First-principles data

Compound & Space group & System & Functional & Remark & e²Qq/h (¹⁴N) [MHz] \\
\hline
beta-Si3N4 & P63/m & C on N's site next to C on Si's site, charge 0, spin 1/2, on the N site with 3 Si at a mean 1.73 Å, about Cs symmetry, nucleus: N with 1 C at 1.53 Å and 2 Si at 1.77 Å, 2.51 Å from the atom with the most spin, mean of 2 alike & r2SCAN on HSE06 geometries & the sign means little, as η is near 1 & -3.96 \\